DFT results

Bi$_{2}$Mo$_{3}$O$_{16}$Te$_{2}$ (C2/c) by r2SCAN → volume 13.9 Å3/atom
Zn$_{2}$MgTeO$_{6}$ (C2/c) by r2SCAN shifted to the HSE06 gap → 589 nm refractive index for polarization 17° off the c-axis 1.81, b-axis refractive index at 589 nm 1.84, refractive index at 589 nm for light polarized at 37° to a 1.87
Pd5Cu2Au (I4/mmm) by r2SCAN → imaginary dielectric function ε$_{2}$ (interband only) at 3 eV 9.1, imaginary dielectric function ε$_{2}$ (interband only) at 5 eV 5.2
AuYSe$_{2}$ (P$\bar{4}$2$_{1}$m) by HSE06 → calculated band gap 1.16 eV